{"compound": "Co", "space_group": "#194", "system": "B bound to a monovacancy, ferromagnetic host with equilibrated vacancies, in 1 bar B₂H₆ + 1 bar H₂, compound phases excluded", "method": "RPBE", "remark": "not checked against measurements", "log₁₀ ceq (dissolved B atoms per host atom, T = 100 °C)": -5.4}
{"compound": "Mo", "space_group": "#229", "system": "B at an interstitial site (Bᵢ), in equilibrium with B₂H₆ and H₂ at 1 bar each, compound phases excluded", "method": "DFT-r2SCAN", "remark": "this method missed its lab check on heats of solution", "log₁₀ ceq (dissolved B atoms per host atom, T = 100 °C)": -16.8, "log₁₀ ceq (dissolved B atoms per host atom, T = 400 °C)": -6.9, "log₁₀ ceq (dissolved B atoms per host atom, T = 800 °C)": -2.1}
{"compound": "TiAl3", "space_group": "I4/mmm", "system": "interstitial B, under 1 bar each of B2H6 and H2, if no compound forms", "method": "r2SCAN+rVV10 on rescaled r2SCAN geometries", "remark": "not checked against measurements; beyond the dilute limit, so only a formal value", "log₁₀ ceq (dissolved B atoms per host atom, T = 400 °C)": -0.6, "log₁₀ ceq (dissolved B atoms per host atom, T = 800 °C)": 1.7}
{"compound": "TiSi₂", "space_group": "#70", "system": "B at an interstitial site (Bᵢ), in equilibrium with B₂H₆ and H₂ at 1 bar each, compound phases excluded", "method": "DFT-r2SCAN", "remark": "not checked against measurements; beyond the dilute limit, so only a formal value", "log₁₀ ceq (dissolved B atoms per host atom, T = 400 °C)": 0.9, "log₁₀ ceq (dissolved B atoms per host atom, T = 800 °C)": 2.6}
{"compound": "Al₃Sc", "space_group": "#221", "system": "B at an interstitial site (Bᵢ), in equilibrium with B₂H₆ and H₂ at 1 bar each, compound phases excluded", "method": "PBEsol on rescaled r2SCAN geometries", "remark": "not checked against measurements; beyond the dilute limit, so only a formal value", "log₁₀ ceq (dissolved B atoms per host atom, T = 800 °C)": -1.8}
{"compound": "Ti", "space_group": "#194", "system": "B bound to a monovacancy, exposed to B₂H₆ and H₂ at 1 bar each, equilibrium vacancy population, compound formation suppressed", "method": "DFT-r2SCAN", "remark": "not checked against measurements", "log₁₀ ceq (dissolved B atoms per host atom, T = 100 °C)": -3.9}
{"compound": "TiC", "space_group": "#225", "system": "B at an interstitial site (Bᵢ), in equilibrium with B₂H₆ and H₂ at 1 bar each, compound phases excluded", "method": "r2SCAN+rVV10 on rescaled r2SCAN geometries", "remark": "not checked against measurements", "log₁₀ ceq (dissolved B atoms per host atom, T = 100 °C)": -19.6, "log₁₀ ceq (dissolved B atoms per host atom, T = 400 °C)": -8.7, "log₁₀ ceq (dissolved B atoms per host atom, T = 800 °C)": -3.5}
{"compound": "Ni₃Si", "space_group": "#221", "system": "B at an interstitial site (Bᵢ), in equilibrium with B₂H₆ and H₂ at 1 bar each, compound phases excluded", "method": "DFT-r2SCAN", "remark": "not checked against measurements; beyond the dilute limit, so only a formal value", "log₁₀ ceq (dissolved B atoms per host atom, T = 800 °C)": 0.2}